Computed values

Ba<sub>2</sub>CuO<sub>4</sub> (#139), (001)-oriented surface, 6.4 Å thin film
functional: rev-vdW-DF2
density of states within about 0.2 eV of the Fermi energy: 0.913 states/eV per atom

TaCrN (P31m), (10-10) surface, 13.1 Å film
functional: r2SCAN+rVV10
remark: doubtful: the run may have ended in a false, metastable or unconverged electronic or spin state
density of states within about 0.2 eV of the Fermi energy: 0.574 states/eV per atom
spin polarization P close to the Fermi level: 43.84 %

Ag<sub>4</sub>Al (#87), (110)-oriented surface, 4.5 Å thin film
functional: WC
remark: doubtful
density of states within about 0.2 eV of the Fermi energy: 0.327 states/eV per atom

Nb<sub>8</sub>Ir (#139), (110)-oriented surface, 6.8 Å thin film
functional: GGA-PBEsol
density of states within about 0.2 eV of the Fermi energy: 1.070 states/eV per atom

Y<sub>3</sub>PdAg<sub>2</sub> (#123), (110)-oriented surface, 10.0 Å thin film
functional: optB86b-vdW
density of states within about 0.2 eV of the Fermi energy: 0.843 states/eV per atom

ScPd<sub>2</sub>Cu (#139), (100)-oriented surface, 4.0 Å thin film
functional: DFT-LDA
density of states within about 0.2 eV of the Fermi energy: 0.631 states/eV per atom

LaAg<sub>2</sub>Si<sub>2</sub> (#139), (100)-oriented surface, 6.4 Å thin film
functional: SCAN+rVV10
remark: doubtful
density of states within about 0.2 eV of the Fermi energy: 0.436 states/eV per atom

LiCe2O3H (Immm), (100) surface, 6.9 Å film
functional: GGA-PBEsol
density of states within about 0.2 eV of the Fermi energy: 1.538 states/eV per atom
spin polarization P close to the Fermi level: 90.66 %
largest local spin magnetic moment μ<sub>spin</sub>: 0.820 μ_B

TiRuRhAl (#216), (110)-oriented surface, 6.4 Å thin film
functional: r2SCAN+rVV10
density of states within about 0.2 eV of the Fermi energy: 0.615 states/eV per atom

TaRhNiCu (#119), (100)-oriented surface, 3.8 Å thin film
functional: WC
density of states within about 0.2 eV of the Fermi energy: 0.940 states/eV per atom

Ta4Mn (I4/m)
functional: r2SCAN meta-GGA
density of states within about 0.2 eV of the Fermi energy: 0.783 states/eV per atom

WMo2ReSe8 (Pm, no. 6), two-dimensional crystal, 3-layer slab
functional: rVV10
density of states within about 0.2 eV of the Fermi energy: 0.575 states/eV per atom

TaMo<sub>2</sub>S<sub>3</sub>Se<sub>3</sub> (#8), isolated sheet, 1 ML
functional: r2SCAN-L
density of states within about 0.2 eV of the Fermi energy: 0.354 states/eV per atom

BaSrPt (#156), (11-20)-oriented surface, 8.8 Å thin film
functional: HSE06 hybrid DFT
density of states within about 0.2 eV of the Fermi energy: 0.294 states/eV per atom

Au<sub>7</sub>CuAl<sub>2</sub> (#139), (100)-oriented surface, 4.1 Å thin film
functional: HSE06 hybrid DFT
density of states within about 0.2 eV of the Fermi energy: 0.274 states/eV per atom

LaHfGe<sub>3</sub> (#194), (11-20)-oriented surface, 12.8 Å thin film
functional: r2SCAN meta-GGA
density of states within about 0.2 eV of the Fermi energy: 0.303 states/eV per atom

Mg<sub>5</sub>In<sub>2</sub>Ga (#139), (100)-oriented surface, 6.7 Å thin film
functional: r2SCAN meta-GGA
remark: doubtful
density of states within about 0.2 eV of the Fermi energy: 0.466 states/eV per atom

Sr<sub>3</sub>Al<sub>2</sub>Ge<sub>2</sub> (#71), (010)-oriented surface, 4.8 Å thin film
functional: r2SCAN+rVV10
density of states within about 0.2 eV of the Fermi energy: 0.912 states/eV per atom

MgZrPdCu (#216), (110)-oriented surface, 6.8 Å thin film
functional: HSE06 hybrid DFT
remark: doubtful
density of states within about 0.2 eV of the Fermi energy: 0.442 states/eV per atom

SrRhGa (#129), (101)-oriented surface, 7.5 Å thin film
functional: DFT-LDA
density of states within about 0.2 eV of the Fermi energy: 0.742 states/eV per atom

La6BiSe5 (C2/m), (010) surface, 6.5 Å film
functional: r2SCAN meta-GGA
density of states within about 0.2 eV of the Fermi energy: 0.588 states/eV per atom

In3AlN3P (P3m1)
functional: HSE06 hybrid DFT
density of states within about 0.2 eV of the Fermi energy: 0.065 states/eV per atom

ScCu2Si (Cmcm), (001) surface, 12.6 Å film
functional: GGA-PBEsol
density of states within about 0.2 eV of the Fermi energy: 0.349 states/eV per atom

Ti<sub>2</sub>V<sub>3</sub>Si<sub>4</sub> (#14), (010)-oriented surface, 6.4 Å thin film
functional: DFT-LDA
density of states within about 0.2 eV of the Fermi energy: 0.922 states/eV per atom

ZrRu<sub>2</sub>Si<sub>2</sub> (#139), (100)-oriented surface, 4.1 Å thin film
functional: GGA-PBEsol
density of states within about 0.2 eV of the Fermi energy: 1.081 states/eV per atom

SrMgZnGe<sub>2</sub> (#119)
functional: HSE06 hybrid DFT
density of states within about 0.2 eV of the Fermi energy: 0.196 states/eV per atom

BaCu2Al, (10-10) film, about 7 Å thick (on the ordered crystal's own axes)
functional: DFT-LDA
density of states within about 0.2 eV of the Fermi energy: 0.536 states/eV per atom

Co<sub>5</sub>Cu<sub>2</sub> (#166), (11-20)-oriented surface, 3.7 Å thin film
functional: r2SCAN meta-GGA
density of states within about 0.2 eV of the Fermi energy: 0.615 states/eV per atom
spin polarization P close to the Fermi level: -63.65 %
largest local spin magnetic moment μ<sub>spin</sub>: 2.098 μ_B

PdAg3 (P63/mmc), (10-11) surface, 10.1 Å film
functional: r2SCAN+D3(BJ)
density of states within about 0.2 eV of the Fermi energy: 0.239 states/eV per atom

NiCuTe (#129), (001)-oriented surface, 17.3 Å thin film
functional: r2SCAN meta-GGA
density of states within about 0.2 eV of the Fermi energy: 0.538 states/eV per atom

YRhPdZn (#216), (110)-oriented surface, 6.8 Å thin film
functional: HSE06 hybrid DFT
remark: doubtful
density of states within about 0.2 eV of the Fermi energy: 0.393 states/eV per atom

SrRu<sub>2</sub>Ge<sub>2</sub> (#139), (101)-oriented surface, 7.9 Å thin film
functional: WC
density of states within about 0.2 eV of the Fermi energy: 0.779 states/eV per atom